At the r2SCAN+rVV10 level, an N atom (bonded to 2 C and Hf, and to Ga of the surface; N-C 1.49 to 1.50 Å, N-Hf 2.20 Å, N-surface Ga 2.02 Å) of intact adsorbed HfCp(NMe2)3 on clean β-Ga2O3(010) surface (adsorbed at an areal density of 0.73/nm²) (remark: the surface is metastable, as it has a lower form; partly dissociated, with a bond stretched by over 18%; a bond of the surface opens) shows a Δz above the uppermost heavy atom of the adsorbate-free surface of 1.7 Å.

At the PBEsol level, the band of the antisymmetric Hf-Cl stretch of Cl bonded to Hf and In (one mode per cell) at the reacting site after the step HfCl4 → HfCl3* + Cl* on InP(110) (bare) (cell covering 1.5 square nanometres) (remark: not checked against measurements; the product may have lower forms) shows an out-of-plane IR intensity per cell of 4.7 km/mol.

At the RPBE//r2SCAN+rVV10 level, the reaction O-H* + SiMe4 → O-SiMe3* + CH4 (first ligand exchange) on a-SiO2 slab with a surface OH concentration of 4.1 per nm² (calculated in a cell of 1.45 square nanometers) (remark: r2SCAN+rVV10 missed its lab check on barriers; one patch of a glass that a learned potential made; the reference surface relaxed to a lower form) shows an Ea (from the adsorbed state) of 1.49 eV, a barrier height measured from the separated reactants of 1.86 eV, a reverse barrier height measured from the adsorbed product state of 2.79 eV and an overall energy barrier including desorption (largest rise from any state to a subsequent one) of 1.86 eV.

At the transition-state theory on r2SCAN+rVV10 level, the reaction N-H* + BF3 → N-BF2* + HF (first ligand exchange) on (0001) surface of β-Si3N4 covered with NH2 (6.0 nm⁻²) and NH (6.0 nm⁻²) (calculated in a cell of 1.50 square nanometers) (remark: this method missed its lab check on barriers; a lower path may exist) shows a log10 of the reaction rate per free site (s⁻¹) from the gas phase at 1 Torr and 400 °C of -0.1, a base-10 logarithm of the forward reaction rate constant (s⁻¹) from the adsorbed complex at 100 °C of -7.9, a base-10 logarithm of the forward reaction rate constant (s⁻¹) from the adsorbed complex at 200 °C of -3.5, a base-10 logarithm of the forward reaction rate constant (s⁻¹) from the adsorbed complex at 300 °C of -0.7 and a base-10 logarithm of the forward reaction rate constant (s⁻¹) from the adsorbed complex at 400 °C of 1.3.

At the HSE06 level, the (P_{Si} + N_{O}) complex in hafnium silicate (I41/amd, #141) (charge +1, spin 1/2, about Cs symmetry, nucleus: Hf with 7 O at 2.07 to 2.29 Å and 1 N at 2.24 Å, 2.24 Å from the atom with the most spin) (remark: the isotropic part lacks core polarization) shows a ¹⁷⁷Hf principal hyperfine coupling constant (smallest in magnitude) of -17.1 MHz, a hafnium-177 hyperfine interaction tensor eigenvalue with the middle absolute value of -17.8 MHz and a largest-magnitude principal value of the ¹⁷⁷Hf hyperfine tensor of -20.8 MHz.

According to RPBE//rev-vdW-DF2, I adatom on Ir(111) with 2.5 Me-amd per nm² preadsorbed (1.61 nm² cell, Me-amd: N,N'-dimethylacetamidinate) (remark: the same calculation in rev-vdW-DF2 missed its lab check on clean surfaces) has an adsorption energy ΔE_ads (exothermic negative) of -2.15 eV.

According to r2SCAN+rVV10, a Ru atom (in a molecule with no bond to the surface; bonded to 7 C) of intact adsorbed tricarbonyl(1,3-cyclohexadiene)ruthenium on amorphous Al2O3 bearing 7.2 OH groups per square nanometer (adsorbed at an areal density of 0.90/nm²) (remark: one small patch, and a learned potential made the glass; the surface is metastable, as it has a lower form) has a smallest bonded Ru–C distance of 1.89 Å, a longest Ru–C bond length of 2.24 Å and a Δz above the uppermost heavy atom of the adsorbate-free surface of 1.6 Å.

According to HSE06 (partly with r2SCAN force constants) + T-matrix and Boltzmann transport, Al_{i} in rutile germanium dioxide (+3 charge state, 1 × 10²⁰ defects per cm³, at 300 K within the relaxation time approximation, excluding scattering by free carriers) (remark: the same calculation in r2SCAN missed its lab check on dopants that give free carriers; the defect's scattering is probably a little low) has a frequency at which the cumulative κL reaches 50% of its total of 3.3 THz and a mean free path below which phonons carry 50% of the heat of 55 nm.

At the r2SCAN level, Bi on W's site in amorphous Ta40W35Si25 (mean over sites) (remark: not checked against measurements; a learned potential made the glass; only 2 sites gave a value) shows a substitution energy relative to bulk Bi and bulk W of 3.02 eV.

At the r2SCAN level, a Zn atom (bonded to 5 O; to 6 O without the defect; 3.83 Å from the defect) at an O vacancy holding one H (charge +1; as H on metal; the missing O was bonded to 2 Ga and 2 Zn; nearest metals Ga at 2.2 Å, Zn at 2.4 Å, Ga at 2.4 Å, Zn at 2.6 Å and Ga at 3.5 Å) in amorphous Ga-Zn oxide (Ga:Zn = 2:1) (remark: not checked against measurements; a learned potential made the glass; without the cell's charged background, about 0.2 eV higher per unit of positive charge; with the core hole its sign may differ) shows an initial-state ΔBE(Zn 1s) vs. the Zn mean in the defect-free film of 0.16 eV and an initial-state Zn 1s core-level binding energy shift relative to the same atom in the defect-free structure of 0.14 eV.

According to r2SCAN, the (Sc_{Hf} + Nb_{Hf}) complex in m-hafnium oxide (charge 0, atom: O with 1 Nb at 1.88 Å, 1 Sc at 2.16 Å and 1 Hf at 2.19 Å, 1.9 Å from the defect) has a ground-state Bader charge of O of -1.19 e and a change in O Bader charge relative to the perfect crystal of 0.10 e.

At the HSE06 ΔSCF on r2SCAN+rVV10 geometries level, an N atom (bonded to 2 C and Ta; one of 3 alike) of intact adsorbed Ta(NMe2)5 on clean (-111) face of ZrO2 in the monoclinic phase (adsorbed at an areal density of 0.75/nm²) (remark: not checked against measurements; partly dissociated, with a bond stretched by over 18%) shows a N 1s core-level shift vs. N bonded to 2 C and Ta in gas-phase Ta(NMe2)5, averaged over 5 such atoms of 0.21 eV.

According to PBE0-D3(BJ) on r2SCAN+rVV10 geometries, the reaction Ge-S + HBr → Ge-Br + H-S of one molecule with one Ge-S bond in amorphous GeS2 (at one 2.21 Å bond picked for a low transition state, with the attacked Ge bonded to 4 S, and the leaving S to 2 Ge at an angle of 99° to the bond) (remark: the same calculation in r2SCAN+rVV10 missed its lab check on reaction energies; a learned potential made the glass; the attacked bond doesn't fully break) has an energy of reaction from the separated gas molecule and glass, negative when energetically favored of -0.18 eV.

According to r2SCAN+rVV10, an O atom (in C5H7O2; bonded to C, and to 2 Y of the surface) of reacted acetylacetone (enol) (split into C5H7O2 (on Y) and H (on O)) on OH-terminated bixbyite Y2O3(111) with a bridging OH density of 3.1 nm⁻² (adsorbed at an areal density of 0.52/nm²) (remark: other products may be lower) has a bond length d(O-C) of 1.27 Å, a minimum O–Y bond distance to the substrate of 2.51 Å, a longest adsorbate–surface O–Y bond of 2.72 Å and a Δz above the uppermost heavy atom of the adsorbate-free surface of 0.1 Å.

At the RPBE level, Pd3Be (Cmcm, #63) (remark: not checked against measurements) shows an AFS (sum of spin-up and spin-down) of 24.7 Å⁻², a mean Fermi velocity vF of 6.36 ×10⁵ m/s and an electronic density of states at the Fermi energy, N(EF) of 0.344 states/(eV atom).

According to PBEsol on HSE06 geometries, Os_{In} in bixbyite indium oxide (Ia-3, #206) (charge +2, spin 3/2, on the In site with 6 O at a mean 2.18 Å, about S6 symmetry, nucleus: O with 4 In at 2.11 to 2.25 Å, 4.01 Å from the atom with the most spin, mean of 6 alike) has a ¹⁷O A_iso of -0.69 MHz, an anisotropic part b of the ¹⁷O hyperfine interaction (A∥ = a_iso + 2b) of -0.31 MHz, a ¹⁷O quadrupole coupling constant of 1.66 MHz and a spin density integrated over the atom's Voronoi cell of 0.005 electrons.

At the r2SCAN level, silver impurity atoms dissolved in divanadium nitride (P-31m, #162) (chemical potentials bounded by the elemental phases or spontaneous vacancy formation, competing compounds not considered) (remark: not checked against measurements) shows an equilibrium Ea for interstitial diffusion from the ground-state site, V-rich of 4.25 eV and an equilibrium Ea for interstitial diffusion from the ground-state site, N-rich of 5.90 eV.

According to HSE06 on r2SCAN geometries, an O atom (bonded to 3 In; 3.79 Å from the defect) at an O vacancy holding one H (charge -1; as H on metal; the missing O was bonded to 3 In; nearest metals In at 1.7 Å, In at 1.9 Å, In at 2.3 Å, Zn at 3.0 Å and In at 3.8 Å) in amorphous In-Zn-O with In:Zn = 5:1 (remark: such values missed their lab check; a learned potential made the glass; it may ionize in a larger cell; metals trap two of the electrons, and in HSE06 such forms are almost never as stable as charge +1) has a C_Q(¹⁷O) of 4.65 MHz.

At the RPBE ΔSCF on r2SCAN+rVV10 geometries level, a C atom (bonded to O and Mo; one of 3 alike) of intact adsorbed Mo(CO)6 on bare C54-TiSi2(001) (coverage 0.64 per nm²) (remark: not checked against measurements; the thin slab distorts; the surface is metastable, as it has a lower form; at best metastable, as a reacted form is lower) shows a C 1s core-level shift (work function of the adsorbate-free surface added) with respect to C bound to O and Mo in gaseous molybdenum hexacarbonyl of -3.50 eV.

According to LAK on r2SCAN geometries, an In atom (neighbours O at 2.09, 2.10, 2.12 and 2.14 Å; nearest metal Ga at 3.00 Å; 2.56 Å from the defect) at an O vacancy with one H 3.9 Å away (charge 0; as H on metal; the missing O was bonded to 1 In and 2 Ga; the metals nearest to the vacant site are Ga at 1.4 Å, In at 2.2 Å, In at 2.5 Å, In at 2.6 Å and In at 3.6 Å) in amorphous In-Ga-O with In:Ga = 3:1 (remark: not checked against measurements; a learned potential made the glass; the isotropic part lacks core polarization; this form is never the stable one in HSE06) has an isotropic hyperfine interaction with the indium-115 nucleus of 186 MHz, a principal hyperfine parameter Aii of ¹¹⁵In (smallest in magnitude) of 166 MHz, a middle eigenvalue of the In-115 hyperfine matrix (ordered by magnitude) of 167 MHz and a ¹¹⁵In A-tensor principal value (largest by absolute value) of 224 MHz.

At the r2SCAN+rVV10//rev-vdW-DF2 level, solid Os(C5H4Br)(C5H5) (C5H4Br has SMILES Brc1ccc[cH-]1) (molecular solid, space group: P21/m, formula units per primitive cell: 2, packing: hypothetical, from the Ru analog) (remark: the same calculation in rev-vdW-DF2 missed its lab check on differences between like compounds) shows a sublimation energy at 0 K without ZPE of 106.8 kJ mol⁻¹ and a Δ_subH at 298 K of 101.3 kJ mol⁻¹.

At the r2SCAN level, Ti on Mo's site next to interstitial H in 2H-MoS2 (P63/mmc) (2H polytype, at the measured lattice, charge -1) shows a Bader charge of one S atom 3.9 Å from the defect center (higher value of the 2 types at that distance) of -0.65 e, an average Bader charge of 2 S atoms 4.0 Å from the defect center of -0.66 e and an average Bader charge of 2 Mo atoms 4.3 Å from the defect center of 1.22 e.

According to r2SCAN, the (P_{N} + Be_{Ga}) complex in wurtzite gallium nitride (charge -1, atom: Ga with 3 N at 1.94 to 1.95 Å and 1 P at 2.20 Å, 2.2 Å from the defect) has a ground-state Bader charge of Ga of 1.40 e and a change in Ga Bader charge relative to the perfect crystal of -0.21 e.

At the transition-state theory with Eckart tunneling on CCSD(T)//ωB97X-D3(BJ) level, the protonolysis reaction Ta(CH3)3Cl2(g) + CH3SH(g) → Ta(CH3S)(CH3)3Cl(g) + HCl(g) (remark: the same calculation in ωB97M-V missed its lab check on rates; its basis overbinds saddles with such heavy atoms, so the barrier is probably too low) shows a log₁₀ of the rate coefficient in cm³ molecule⁻¹ s⁻¹ at 100 °C in the high-pressure limit of -25.7, a log₁₀ of the rate coefficient in cm³ molecule⁻¹ s⁻¹ at 200 °C in the high-pressure limit of -23.3, a log₁₀ of the rate coefficient in cm³ molecule⁻¹ s⁻¹ at 300 °C in the high-pressure limit of -21.6 and a log₁₀ of the rate coefficient in cm³ molecule⁻¹ s⁻¹ at 400 °C in the high-pressure limit of -20.4.

According to r2SCAN-D4//ωB97X-D3(BJ), an intermediate of the gas-phase ligand exchange W((CH3)3CN)2(N(CH3)2)2 + AlH3 → WH((CH3)3CN)2(N(CH3)2) + AlH2(N(CH3)2) (singlet, with both the old and the new bonds) (remark: not checked against measurements) has a H_rel (298 K, separated reactants as zero) of -137.0 kJ mol⁻¹.

At the LAK on r2SCAN geometries level, an O atom (bonded to 2 In and 2 Zn; 2.61 Å from the defect) at an O vacancy holding one H (charge +1; as H on metal; the missing O was bonded to 3 In and 1 Zn; nearest metals In at 2.0 Å, In at 2.1 Å, Zn at 2.5 Å, In at 2.6 Å and Zn at 3.2 Å) in In-Ga-Zn oxide (amorphous, 2:1:3 metal atomic ratio) (remark: such values missed their lab check; a learned potential made the glass; the sign means little, as η is near 1) shows a C_Q(¹⁷O) of -2.80 MHz.

According to HSE06, Si-site P complexed with H in the vicinity of the Si(001)–Si3N4 interface (depth in Si = 9.3 Å, relative to interface 1) (remark: one site in one model; not checked against measurements) has an E_bind of H (isolated-atom reference, positive = stable against loss of the atom), same charge +1 with and without the atom of 0.77 eV.

According to binary-encounter-Bethe (BEB) theory on G0W0 levels//ωB97X-D3(BJ), gaseous RuF(OH) (name: fluoro(hydroxo)ruthenium) (remark: not checked against measurements) has an electron-impact total ionization cross section (TICS) at 70 eV of 8.82 Å², an electron-impact total ionization cross section (TICS) at 100 eV of 8.98 Å², an electron-impact total ionization cross section (TICS) at 200 eV of 7.72 Å², an electron-impact total ionization cross section (TICS) at 500 eV of 4.86 Å² and an electron-impact total ionization cross section (TICS) at 1000 eV of 3.03 Å².

According to rev-vdW-DF2, the reaction Zr(CH3NCH2)(N(CH3)2)* → Zr(N(CH3)2)* + CH3NCH2* on Al-terminated D023-ZrAl3(110) has a stretched Zr-N bond length in the TS geometry (bond breaking) of 3.49 Å, a transition-state imaginary-mode wavenumber with immobile slab atoms, sign dropped of 63 cm^-1, a Q_ads^TS (Bader, net) of -0.58 e and a ΔE_ZPE‡ for the forward reaction of -0.03 eV.

At the TASK on r2SCAN geometries level, GaSb (F-43m) with S on 6.25% of the Sb sites (1.1×10²¹ cm⁻³) (periodic array of neutral dopants, at the undoped r2SCAN+rVV10 lattice, no spin-orbit coupling) (remark: not checked against measurements; the band is ill-defined at some k-points; the Fermi level is uncertain; the sampled k-points may miss some valleys) shows an EF − EC of 0.794 eV.

According to r2SCAN-D4/SMD//B3LYP-D4, aqueous Si-Ge scission with F⁻ as the etching species (SiF3-Ge(SiH3)3 cluster for SiGe) (3 additional explicit water molecules, 1 M etchant, associative pathway, not the lowest path found) (remark: this method missed its lab check; rough, as a constrained structure stands in for a saddle; ωB97M-V's barriers for Ge and SiGe are far above those from measured etch rates) has a largest free energy barrier at 25 °C measured from the reactants or any preceding minimum of 26.6 kJ mol⁻¹.

At the r2SCAN level, α-Ga2O3 (R-3c) doped with Sn on 6.25% of the Ga sites (2.6×10²¹ cm⁻³) (periodic charge-neutral doping, pristine r2SCAN lattice constants, SOC not included) (remark: the same calculation in HSE06 missed its lab check) shows a calculated ΔEg (undoped host, same electron density, jellium background) of -0.038 eV, an electron optical effective mass (undoped host, same electron concentration, jellium background) of 0.536 m_0 and an unscreened plasma frequency of the undoped host with the same number of electrons in a jellium background of 2.58 eV.